Computed values

| Compound | Space group | System | Method | Remark | Result | measured |
|---|---|---|---|---|---|---|
| CuMn(CO3)2 | P2/c | - | r2SCAN+U | - | heat of formation -1.55 eV per atom | - |
| TiMoCo₂Ge₂ | P-4m2, no. 115 | - | r2SCAN+rVV10 | - | energy above the convex hull of competing phases -27 meV atom⁻¹ | - |
| AgMnSbO₄F₂ | P-1, no. 2 | - | r2SCAN+U+rVV10 | the magnetic order is undecided | largest atomic magnetic moment 2.74 μB; net magnetization 0.34 T; Fermi-level spin polarization magnitude 79 %; energy of the lowest non-ferromagnetic order relative to the ferromagnetic state 0.0 meV per magnetic atom | - |
| Mn₃Fe₃BAs₂ | P-62m, no. 189 | - | DFT (r2SCAN) | - | magnetic moment per atom 1.67 Bohr magnetons per atom | - |
| YScO₂(O₂) | P-1, no. 2 | - | DFT (r2SCAN) | - | calculated direct band gap 3.89 eV | - |
| zincblende GaAs | - | - | AFQMC on cohesion (with the RPA's size correction) | - | AFQMC atomization energy per atom 3.39 eV per atom; proportion of the cohesion energy arising from correlation effects 49 % | cohesive energy 3.26 eV per atom |
| Pa₂AlC₂ | I4/mmm, no. 139 | - | DFT-PBEsol | - | magnetic moment per atom 0.00 Bohr magnetons per atom | - |
| Ag₂CuSeO₄ | Fmmm, no. 69 | - | r2SCAN+rVV10 | - | largest atomic magnetic moment 0.54 μB; net magnetization 0.00 T; Fermi-level spin polarization magnitude 0.00 %; energy of the lowest non-ferromagnetic order relative to the ferromagnetic state -10 meV per magnetic atom | - |
| BaCrMoTe₄ | P-1, no. 2 | - | DFT (r2SCAN) | the magnetic order is undecided | magnetic moment per atom 0.51 Bohr magnetons per atom | - |
| PtIn₂GeS₅ | P4/mmm, no. 123 | - | r2SCAN+rVV10 | - | heat of formation -0.37 eV per atom | - |
| Ti5Co8Rh2In5 | I4/mmm | - | DFT (r2SCAN) | - | largest atomic magnetic moment 1.41 μB; net magnetization 0.00 T; Fermi-level spin polarization magnitude 0.00 %; energy of the lowest non-ferromagnetic order relative to the ferromagnetic state -34 meV per magnetic atom | - |
| KSnNb₂N₅ | Pna2₁, no. 33 | without spin polarization | DFT (r2SCAN) | - | crystallographic density D_x 4.21 g cm⁻³; cohesive energy per atom 5.18 eV per atom | - |